DFT results

Crystal & Case & Theory & Remark & Desorption energy of the etch product [eV] \\
\hline
α-AlF3(01-12) at its sixfold-coordinated site & reaction Al(NMe2)2* + F* → Al vacancy + AlF(NMe2)2(g) at a top Al atom (originally bonded to 6 F), lateral cell area of 1.92 nm² & HSE06-D3(BJ)//r²SCAN+rVV10 & not checked against measurements; a state may be metastable & 4.72 \\
NiF2(110) & reaction Ni(NMe2)2* → Ni vacancy + Ni(NMe2)2(g) at a top Ni atom (originally bonded to 5 F), 1.20 nm² cell & HSE06-D3(BJ)//r²SCAN+rVV10 & not checked against measurements; its electronic state is in doubt & 3.07 \\
fluorinated monoclinic ZrO2(-111) surface at a F coverage of 18.0 nm⁻² & reaction Zr(dmae)3* + F* → Zr vacancy + ZrF(dmae)3(g) (dmae = 2-dimethylaminoethoxide) at a top Zr atom (originally bonded to 6 F; already out on the surface, 6.4 Å from its lattice site), rebuilt surface geometry, in-plane cell area 1.33 nm² & rev-vdW-DF2//r²SCAN+rVV10 & not checked against measurements; crowded by its periodic images; includes a rearrangement of the surface; the surface has many rebuilt forms, and lower ones may exist; the surface is metastable, as it has a lower form & 3.46 \\
HfF4(100) surface with one added formula unit of HfF4 & reaction Hf(HCOO)2* + 2 F* → HfF2(HCOO)2(g) at the added Hf atom (originally bonded to 6 F), lateral cell area of 1.52 nm² & HSE06-D3(BJ)//r²SCAN+rVV10 & not checked against measurements & 3.04 \\
fluorinated anatase TiO2(101), with 10.3 F per nm² & reaction Ti(NH3)* + 4 F* → Ti vacancy + TiF4(NH3)(g) at a top Ti atom (originally bonded to 4 O and 2 F), 1.16 nm² cell & ωB97M-V//r²SCAN+rVV10 & not checked against measurements & 3.42 \\